Calculated properties

According to DFT-PBEsol, CdIn$_2$SnAs$_3$P (space group Cc, No. 9) has an E − E(Cm order, 67% unlike pairs) of 12.32 meV atom⁻¹.
According to DFT-PBEsol, CdZn2HgSe3Te (space group Cc) has an E − E(Cm order, 67% unlike pairs) of 7.752 meV atom⁻¹.
At the DFT (LDA) level, Cs3PSeS2 (space group Cm) (Cm order with 33% unlike pairs) (remark: doubtful: it includes the strain energy of another functional's geometry) shows an E − E(Cm order, 67% unlike pairs) of -0.275 meV atom⁻¹.
According to MEAM (force field), the Mn-Fe-Co-Ni compound Mn$_6$Fe$_3$Co$_2$Ni (space group Cm, No. 8) (Cm order with 33% unlike pairs) has an E − E(Cm order, 67% unlike pairs) of 0.207 meV atom⁻¹.
At the DFT-HSE06 level, CuHg$_2$GaSe$_3$S (space group Cc, No. 9) (remark: doubtful: it includes the strain energy of another functional's geometry) shows an E − E(Cm order, 67% unlike pairs) of -0.956 meV atom⁻¹.
According to DFT-r2SCAN, the Fe-Co-Ni-Pd compound Fe$_3$Co$_6$Ni$_2$Pd$_4$ (space group P1, No. 1) (remark: doubtful: it includes the strain energy of another functional's geometry) has an E − E(Cm order, 67% unlike pairs) of 2.470 meV atom⁻¹.
According to BLYP, Cu2CdGeSeS3 (space group P1) (P1 order with 67% unlike pairs) (remark: doubtful: it includes the strain energy of another functional's geometry) has an E − E(Cm order, 67% unlike pairs) of 11.86 meV atom⁻¹.
According to DFT-HSE06, Cu$_2$HgSiSeTe$_3$ (space group Cm, No. 8) (Cm order with 50% unlike pairs) (remark: doubtful: it includes the strain energy of another functional's geometry) has an E − E(Cm order, 67% unlike pairs) of 97.09 meV atom⁻¹.
At the DFT-r2SCAN level, MgAg$_2$SiTeSe$_3$ (space group Cm, No. 8) (Cm order with 50% unlike pairs) shows an E − E(Cm order, 67% unlike pairs) of 84.58 meV atom⁻¹.
According to HSE06+D3, TaNb$_2$Se$_6$H$_3$ (space group Cm, No. 8) (Cm order with 33% unlike pairs) has an E − E(Cm order, 67% unlike pairs) of 0.542 meV atom⁻¹.
According to DFT-r2SCAN, Cu$_2$ZnSiSSe$_3$ (space group Cm, No. 8) (Cm order with 50% unlike pairs) has an E − E(Cm order, 67% unlike pairs) of 2.351 meV atom⁻¹.
At the r2SCANh level, Cd$_3$AlGa$_2$Bi$_3$Te$_3$ (space group Cm, No. 8) (Cm order with 56% unlike pairs) (remark: doubtful: it includes the strain energy of another functional's geometry) shows an E − E(Cm order, 67% unlike pairs) of -0.201 meV atom⁻¹.
According to DFT-PBEsol, Ag$_2$HgSiSeTe$_3$ (space group Cm, No. 8) (Cm order with 50% unlike pairs) has an E − E(Cm order, 67% unlike pairs) of 71.09 meV atom⁻¹.
At the HSE06+D3(BJ) level, FeNb2S6 (space group Cm) (Cm order with 56% unlike pairs) (remark: doubtful: it includes the strain energy of another functional's geometry) shows an E − E(Cm order, 67% unlike pairs) of 5.105 meV atom⁻¹.
According to r2SCAN+D4, MgCu$_2$SiSSe$_3$ (space group P1, No. 1) (P1 order with 67% unlike pairs) has an E − E(Cm order, 67% unlike pairs) of 10.21 meV atom⁻¹.
According to DFT-PBEsol, ordered Cd$_{0.4}$Zn$_{0.6}$Se$_{0.2}$S$_{0.2}$Te$_{0.6}$ (space group Cm, No. 8) has an E − E(Cm order, 67% unlike pairs) of -8.678 meV atom⁻¹.
According to r2SCAN-L, MgCu$_2$SiS$_2$TeSe (space group Cc, No. 9) (remark: doubtful: it includes the strain energy of another functional's geometry) has an E − E(Cm order, 67% unlike pairs) of 125.5 meV atom⁻¹.
At the MS1 level, Mg2AgGaTe3Se (space group Cc) (remark: doubtful: it includes the strain energy of another functional's geometry) shows an E − E(Cm order, 67% unlike pairs) of 14.30 meV atom⁻¹.
According to PET-MAD-S 1.6 (machine-learned potential), Ag$_2$CdSiSTe$_3$ (space group P1, No. 1) (P1 order with 67% unlike pairs) has an E − E(Cm order, 67% unlike pairs) of -3.352 meV atom⁻¹.
According to PBEsol+D3(BJ), Li$_2$HgSiS$_3$Se (space group Cm, No. 8) (Cm order with 50% unlike pairs) (remark: doubtful: it includes the strain energy of another functional's geometry) has an E − E(Cm order, 67% unlike pairs) of 12.62 meV atom⁻¹.
According to DFT-HSE06, Ag$_2$ZnSiSSe$_3$ (space group Cc, No. 9) has an E − E(Cm order, 67% unlike pairs) of -6.883 meV atom⁻¹.
According to DFT-PBEsol, Li2HgSiSSe3 (space group P1) (P1 order with 50% unlike pairs) has an E − E(Cm order, 67% unlike pairs) of 6.336 meV atom⁻¹.
According to r2SCAN+rVV10, Cu2CdSnS3Se (space group Cc) (remark: doubtful: it includes the strain energy of another functional's geometry) has an E − E(Cm order, 67% unlike pairs) of 84.06 meV atom⁻¹.